compound, space group, case, theory, result
Sn2CSi, R3m, -, GGA-PBE, density of states within about 0.2 eV of the Fermi level 0.206 states/eV per atom; mean Fermi velocity 3.783 10⁵ m/s
YPtBi, F-43m, -, GGA-PBEsol, bulk modulus 99 GPa
Fe3CoMnNi, P4mm, -, MACE-MPA-0 (machine-learned potential), bulk modulus 144 GPa
K4SnO4, No. 2, -1.5% biaxial strain in the (001) plane, HSE06@PBE, calculated band gap 4.1 eV
HgMg3S2Se2, No. 156, -3% biaxial strain in the (11-20) plane, HSE06@PBE, calculated band gap 2.0 eV
MgZnSe2, No. 156, -, r²SCAN, lowest optical phonon at the zone centre (negative if imaginary) 55.86 cm⁻¹
TaNiGe2Si2, No. 5, at 5 GPa, GGA-PBEsol, volume 14 Å³/atom
AsSbSTe2, -, "2D sheet, -2% biaxial strain in its plane", PBE+SOC, electron affinity 4.0 eV
Zr2Ga3Al3, No. 119, -, PET-OMAD-S (machine-learned potential), shear modulus (Hill average) 69.77 GPa; Young's modulus (Hill average) 169.0 GPa; elastic constant C11 180.0 GPa; elastic constant C12 55.80 GPa; elastic constant C13 57.05 GPa; elastic constant C33 177.0 GPa
Tl3Ge, No. 194, -, GGA-PBEsol, calculated band gap 0.0 eV
WMoSe4, No. 187, +2.4% biaxial strain in the (0001) plane, rev-vdW-DF2, "hole mass (harmonic mean over directions) 0.810 m_e; energy relative to the unstrained cell 15.45 meV/atom; mean in-plane stress, positive in tension 4.745 GPa"
B2 RuAl, Pm-3m, -, LDA+SOC, density of states within about 0.2 eV of the Fermi level 0.777 states/eV per atom; mean Fermi velocity 5.572 10⁵ m/s